Computed values

formula	symmetry	functional	ΔE_mix vs. Fm-3m TiN and Fm-3m VN [meV per atom]	ν (Hill average)	longitudinal acoustic velocity (polycrystalline average) [km s⁻¹]	transverse acoustic velocity vT in polycrystalline form [km s⁻¹]	Debye characteristic temperature from elastic data [K]
VTi3N4	Pm-3m	DFT (PBEsol)	10.35	0.230	10.06	5.958	940.9